DFT results

compound, functional, remark, result
amorphous Ta71Ti17Ge12 oxide, r²SCAN+rVV10, a learned potential made the glass, clamped-ion relative permittivity 4.10; static relative permittivity 17.7
amorphous 88.3TiO₂–11.7Ta₂O₅ (mol%), r²SCAN+rVV10, a learned potential made the glass, specific heat capacity in the harmonic approximation at 500 K 0.622 J g⁻¹ K⁻¹; specific heat capacity in the harmonic approximation at 600 K 0.646 J g⁻¹ K⁻¹
amorphous Si50Mg40Li10 oxide, r²SCAN+rVV10, a learned potential made the glass; this method failed its lab check; its conductivities tend to be low, "thermal conductivity (Allen-Feldman, 300 K) 1.05 W/(m·K); thermal diffusivity at 300 K 0.484 mm²/s"
a-Ge₄₇Se₂₈Te₂₅, r²SCAN+rVV10, a learned potential made the glass, density 5.16 g/cc